Simulation summary

| Formula | System | Theory | Remark | Log10 of the desorption rate constant in s⁻¹ (200 °C) | Log10 of the desorption rate constant in s⁻¹ (300 °C) | Log10 of the desorption rate constant in s⁻¹ (400 °C) |
|---|---|---|---|---|---|---|
| NiCp(NO) adsorbed on Al-terminated Ni2Al3(10-11) | - | detailed balance with unit sticking on rev-vdW-DF2 | this method missed its lab check on binding energies; some starts fell apart, so it may be short-lived | -16.9 | -11.0 | -6.8 |
| Hacac* on Rh(100) | Hacac: acetylacetone (enol) | detailed balance with unit sticking on optB88-vdW//rev-vdW-DF2 | the same calculation in rev-vdW-DF2 missed its lab check on binding energies | -2.8 | 1.1 | 3.8 |
| AlClF2 on Al-terminated D0₂₃-ZrAl3(110) | - | detailed balance with unit sticking on r2SCAN+rVV10//rev-vdW-DF2 | the same calculation in rev-vdW-DF2 missed its lab check on binding energies | -9.4 | -4.8 | -1.6 |
| Ni(Me-amd)2 adsorbed on Al-terminated NiAl(100) | Me-amd: N,N'-dimethylacetamidinate | detailed balance with unit sticking on optB88-vdW//rev-vdW-DF2 | the same calculation in rev-vdW-DF2 missed its lab check on binding energies; some starts fell apart, so it may be short-lived | -44.8 | -32.9 | -24.6 |
| atomic Cl adsorbed on Al/Cu-terminated η2-CuAl(001) (axes b < c < a) | - | detailed balance with unit sticking on RPBE//rev-vdW-DF2 | the same calculation in rev-vdW-DF2 missed its lab check on binding energies | -25.3 | -18.4 | -13.7 |
| atomic F adsorbed on Co/Si-terminated CoSi2(110) | - | detailed balance with unit sticking on optB88-vdW//rev-vdW-DF2 | the same calculation in rev-vdW-DF2 missed its lab check on binding energies | -39.0 | -29.7 | -23.1 |
| CH3NH2 adsorbate on the Al/Ru-terminated RuAl(110) facet | - | detailed balance with unit sticking on r2SCAN+rVV10//rev-vdW-DF2 | the same calculation in rev-vdW-DF2 missed its lab check on binding energies; the slab's lower magnetic state isn't used | 3.1 | 5.4 | 7.0 |